Relaxed structures from a DFT study of Au on Te's site in free-standing monolayer 2H-MoTe2

They can include metastable forms and reference structures, such as a clean host or a free molecule. Learned potentials proposed many of the starting structures, and made any amorphous part.

A slab (AuMo36Te71, charge -1, net moment 2 μB), relaxed in rev-vdW-DF2:
108
Lattice="21.2289 0 0 -10.6145 18.3848 0 0 0 20" pbc="T T F"
Te 0 2.043 8.221
Te 3.561 2.039 8.153
Te 7.085 2.041 8.211
Te 10.615 2.042 8.234
Te 14.145 2.041 8.21
Te 17.669 2.04 8.154
Te -1.776 5.128 8.153
Te 1.778 5.127 8.154
Te 5.3 5.102 8.234
Te 8.845 5.107 8.225
Te 12.384 5.107 8.225
Te 15.93 5.102 8.233
Te -3.54 8.179 8.211
Te 0.001 8.173 8.227
Te 3.541 8.179 8.211
Te 7.076 8.171 8.226
Te 10.615 8.171 8.239
Te 14.153 8.171 8.225
Te -5.306 11.236 8.234
Te -1.768 11.24 8.214
Te 1.769 11.24 8.215
Te 5.307 11.235 8.234
Te 8.846 11.236 8.226
Te 12.384 11.236 8.226
Te -7.07 14.293 8.211
Te -3.533 14.297 8.215
Te 0.001 14.299 8.227
Te 3.534 14.298 8.215
Te 7.071 14.293 8.211
Te 10.615 14.308 8.235
Te -8.831 17.346 8.154
Te 8.832 17.347 8.153
Te -5.306 17.362 8.228
Te -1.765 17.36 8.215
Te 1.766 17.36 8.215
Te 5.307 17.363 8.228
Mo 1.846 3.107 9.945
Mo 19.384 3.109 9.945
Mo 10.614 18.296 9.945
Mo 3.508 0.018 10.002
Mo 7.092 0.004 10.024
Mo 14.138 0.005 10.024
Mo 17.724 0.018 10.001
Mo 5.299 3.028 10.015
Mo 15.93 3.028 10.015
Mo 8.837 3.066 10.034
Mo 12.394 3.066 10.034
Mo -3.502 6.139 10.015
Mo 0 6.093 10
Mo 3.504 6.139 10.015
Mo 7.08 6.13 10.033
Mo 10.615 6.12 10.039
Mo 14.15 6.13 10.032
Mo -5.303 9.183 10.034
Mo -1.779 9.204 10.024
Mo 1.781 9.203 10.024
Mo 5.304 9.184 10.034
Mo 8.839 9.197 10.039
Mo 12.391 9.197 10.039
Mo -7.082 12.264 10.034
Mo -3.526 12.263 10.032
Mo 0 12.25 10.03
Mo 3.527 12.263 10.032
Mo 7.083 12.264 10.035
Mo 10.615 12.252 10.033
Mo -8.817 15.346 10.016
Mo -5.303 15.305 10.024
Mo -1.774 15.324 10.03
Mo 1.775 15.324 10.03
Mo 5.304 15.305 10.024
Mo 8.818 15.347 10.016
Mo 0.001 18.372 10.032
Au 0.002 2.042 11.652
Te 3.492 2.041 11.824
Te 7.064 2.038 11.839
Te 10.615 2.039 11.833
Te 14.167 2.038 11.84
Te 17.739 2.041 11.823
Te -1.743 5.068 11.823
Te 1.744 5.067 11.822
Te 5.283 5.092 11.809
Te 8.839 5.104 11.847
Te 12.391 5.104 11.847
Te 15.947 5.092 11.808
Te 0.001 8.15 11.804
Te -3.527 8.161 11.839
Te 3.528 8.161 11.84
Te 7.07 8.167 11.847
Te 10.615 8.171 11.841
Te 14.159 8.167 11.847
Te -5.303 11.237 11.833
Te -1.766 11.233 11.843
Te 1.767 11.233 11.843
Te 5.305 11.237 11.834
Te 8.846 11.243 11.847
Te 12.384 11.243 11.847
Te -7.078 14.313 11.84
Te -3.538 14.302 11.843
Te 0.001 14.299 11.832
Te 3.54 14.303 11.843
Te 7.079 14.313 11.84
Te 10.615 14.329 11.808
Te -8.866 17.406 11.824
Te -5.325 17.374 11.804
Te -1.772 17.363 11.843
Te 1.773 17.363 11.843
Te 5.326 17.374 11.804
Te 8.868 17.405 11.825
